First-principles data

Task: estimate the r2SCAN with HSE06 band edges result for an Y self-interstitial (Y_{i}) in Y2MoO12Se3 [P-1].
Answer: number of unpaired electrons (q = +3) 0.00, number of unpaired electrons (q = +1) 0.00 and number of unpaired electrons (q = 0) 1

Task: estimate the r2SCAN with HSE06 band edges result for a Se self-interstitial (Se_{i}) in ordered ZnSe0.75S0.25 [R3m].
Answer: number of unpaired electrons (q = +1) 1, number of unpaired electrons (q = 0) 0.00 and number of unpaired electrons (q = -2) 0.00

Q: What does r2SCAN with HSE06 band edges give for N on O's site in Y4Hf3O12 [P-1] (site 2i at 0.48 0.12 0.41)?
A: The number of unpaired electrons (q = +3) is 0.00, the number of unpaired electrons (q = +2) is 1, the number of unpaired electrons (q = +1) is 0.00, the number of unpaired electrons (q = 0) is 1 and the number of unpaired electrons (q = -1) is 0.00.

Q: What does r2SCAN with HSE06 band edges give for an Y-on-Nb antisite (Y_{Nb}) in fergusonite NbYO4 [C2/c] (remark: further charges may be stable)?
A: The number of unpaired electrons (q = 0) is 0.00, the number of unpaired electrons (q = -1) is 1 and the number of unpaired electrons (q = -2) is 0.00.

Task: estimate the r2SCAN with HSE06 band edges result for Li on Mg's site in BaMg(CO3)2 [R-3c] (remark: further charges may be stable).
Answer: number of unpaired electrons (q = 0) 1 and number of unpaired electrons (q = -1) 0.00

Task: estimate the r2SCAN with HSE06 band edges result for substitutional B on the O site (B_{O}) in alpha-Al2O3 (remark: further charges may be stable).
Answer: number of unpaired electrons (q = +3) 0.00, number of unpaired electrons (q = +2) 1, number of unpaired electrons (q = +1) 0.00, number of unpaired electrons (q = 0) 1, number of unpaired electrons (q = -1) 0.00 and number of unpaired electrons (q = -2) 1

Q: What does r2SCAN with HSE06 band edges give for substitutional In on the Si site (In_{Si}) in beta-FeSi2 (at (x, y, z) = (0.13, 0.23, 0.45), Wyckoff 16g)?
A: The number of unpaired electrons (q = 0) is 1 and the number of unpaired electrons (q = -1) is 0.00.

Q: What does r2SCAN with HSE06 band edges give for substitutional Ni on the Ga site (Ni_{Ga}) in wurtzite GaN [P63mc] (remark: further charges may be stable)?
A: The number of unpaired electrons (q = 0) is 3 and the number of unpaired electrons (q = -1) is 2.

Q: What does r2SCAN with HSE06 band edges give for Nb on Ti's site in BaMg3TiN4 [Cm]?
A: The number of unpaired electrons (q = +1) is 0.00 and the number of unpaired electrons (q = 0) is 1.

Q: What does r2SCAN+rVV10 with HSE06 band edges give for a missing Cd atom (V_{Cd}) in ordered CdTe0.25Se0.5S0.25 [I-42m]?
A: The number of unpaired electrons (q = +2) is 0.00, the number of unpaired electrons (q = 0) is 0.00, the number of unpaired electrons (q = -1) is 1 and the number of unpaired electrons (q = -2) is 0.00.

Q: What does r2SCAN with HSE06 band edges give for substitutional Mg on the Ga site (Mg_{Ga}) in AlGaO3 [R32] (remark: further charges may be stable)?
A: The number of unpaired electrons (q = 0) is 1 and the number of unpaired electrons (q = -1) is 0.00.

Q: What does r2SCAN with HSE06 band edges give for substitutional Co on the Sn site (Co_{Sn}) in rutile SnO2 [P42/mnm] (remark: further charges may be stable)?
A: The number of unpaired electrons (q = +1) is 2 and the number of unpaired electrons (q = 0) is 1.